Simulation summary

lithium borocarbide (P6_3/mmc); HSE06; ΔEf -0.4 eV/atom